Calculated properties

r2SCAN run on Co14NiPd (Amm2, #38) finished: mean net atomic charge of Co from Bader analysis = 0.05 e, mean net atomic charge of Ni from Bader analysis = -0.11 e, mean net atomic charge of Pd from Bader analysis = -0.55 e
r2SCAN run on Ba8PdAs2 (C2/m) finished: mean net atomic charge of Ba from Bader analysis = 0.73 e, mean net atomic charge of Pd from Bader analysis = -1.83 e, mean net atomic charge of As from Bader analysis = -1.99 e